DFT results

Calculations on a single O atom inserted into amorphous Ti35Si22N43 (average over simulation cells, zero-point energy not included) with r2SCAN (remark: not checked against measurements; a site's energy may be too low, if the glass itself settled; a most stable site has a host atom moved to another place, and a lower one may have been missed; a learned potential made the glass) yield a solution energy per atom at the most stable site relative to triplet O2 gas of -4.27 eV.